formula	space group	functional	remark	result	observed
ordered In0.2Ga0.8Bi	I-4m2	r2SCAN meta-GGA	without LO-TO splitting	top zone-centre optical mode 190 cm^-1	-
lanthanum fluorosulfide (LaSF)	P4/nmm	B3PW91	-	computed Eg (direct) 2.818 eV	optical gap = 3.0 eV (tetragonal, PbFCl type, diffuse reflectance)